Calculations on YScInN3 [C2/m] (C2/m order with 57% unlike pairs) with LDA (remark: doubtful: it includes the strain energy of another functional's geometry) yield an E_rel (reference: C2/m ordering, 71% unlike pairs) of -14.20 meV atom⁻¹.